Ga-Zn-O in the amorphous phase (Ga:Zn at. ratio 2:1), metal with the most spin at an O vacancy (charge +1) by r²SCAN (remark: not checked against measurements; a learned potential made the glass; this method's Ga and In couplings were 30 to 70% too small in two measured radicals; the isotropic part lacks core polarization; such forms are almost never the stable ones; some sites may ionize in a larger cell) -> mean ⁶⁹Ga Fermi-contact hyperfine coupling across 31 sites where that is Ga 2042 MHz, lowest isotropic ⁶⁹Ga hyperfine coupling constant among 31 sites where that is Ga 958 MHz, maximum isotropic hyperfine coupling constant of ⁶⁹Ga over 31 sites where that is Ga 3353 MHz, 1σ scatter of the ⁶⁹Ga Fermi contact term A$_{iso}$ across 31 sites where that is Ga 725 MHz, isotropic ⁶⁹Ga hyperfine coupling (mean over the 26 sites where it's bonded to 3 O) 2082 MHz, isotropic ⁶⁹Ga hyperfine coupling (mean over the 5 sites where it's bonded to 4 O) 1833 MHz